Ca$_{2}$TiIr$_{3}$ in P6$_{3}$/mmc, point defect Ta$_\text{Ti}$, on 1 of 6 sublattice sites
functional: DFT (r2SCAN)
density of states within about 0.4 eV of the Fermi energy: 0.627 states/eV per atom

Hf$_{3}$MoN$_{4}$ in C2/m
functional: DFT (r2SCAN)
density of states within about 0.4 eV of the Fermi energy: 0.401 states/eV per atom

Yb$_{3}$Pd$_{4}$ in R$\bar{3}$
functional: hybrid DFT (HSE06)
density of states within about 0.4 eV of the Fermi energy: 0.596 states/eV per atom

Hf$_{6}$TiC$_{5}$N$_{2}$ in Cm, point defect Va$_\text{Hf}$[0] (site 4 of 6), simulation box of 42 atoms
functional: HSE03
density of states within about 0.4 eV of the Fermi energy: 0.200 states/eV per atom